Simulation summary

| Compound | Case | Method | Remark | O 1s XPS binding energy shift (initial-state approximation) referenced to the mean of all O sites in the defect-free film [eV] | Initial-state contribution to the O 1s binding energy shift, referenced to the same atom with no defect present [eV] |
|---|---|---|---|---|---|
| InGaZnO4 (amorphous, quench rate = 3 K/ps) | O atom (bonded to 3 In and 1 Ga; 2.88 Å from the defect) at an O vacancy holding one H (charge -1; as H on metal; the missing O was bonded to 3 Ga; nearest metals Ga at 1.9 Å, Ga at 2.4 Å, Ga at 2.5 Å, Ga at 2.7 Å and Zn at 3.4 Å) | DFT-r2SCAN | not checked against measurements; a learned potential made the glass; it may ionize in a larger cell; metals trap two of the electrons, and in HSE06 such forms are almost never as stable as charge +1; without the cell's charged background, about 0.2 eV higher per unit of positive charge; with the core hole its sign may differ | 0.71 | -0.16 |